Q: What does r2SCAN meta-GGA give for a suspended (100)-oriented film, 1.91 nm in thickness, of Os1 Si1 (Pm-3m) (13 atomic layers, both faces Si-terminated, 300 K, current along [010], by projection on atomic spheres) (remark: magnetic here, unlike the bulk, perhaps spuriously; functionals differ widely on its moments; another spin state competes)?
A: The fraction of the ballistic conductance carried by layer 7 from the top (Si) is 2.2 %.

Task: estimate the DFT (PBEsol) result for antipolar Pbca-Hf0.5Zr0.5O2 with 6.25% of the host cations replaced by barium and 3.12% of the oxygen sites left vacant to compensate (clamped to the polar phase's (001) plane at 0% biaxial strain, in its own lowest orientation, one quasi-random Hf15Zr15Ba2O62 cell) (remark: not checked against measurements).
Answer: smallest pseudocubic lattice constant 5.033 angstrom, intermediate pseudocubic lattice constant 5.111 angstrom and long-axis lattice parameter of the pseudocubic cell 5.286 angstrom